{"compound": "MnCo4Ni3", "space_group": "P-4m2", "system": "+0.8% biaxial strain parallel to (100)", "method": "MEAM (force field)", "volume [Å³/atom]": 11}
{"compound": "TaNbCN", "space_group": "Pmm2", "method": "PET-OMat-S (machine-learned potential)", "volume [Å³/atom]": 11}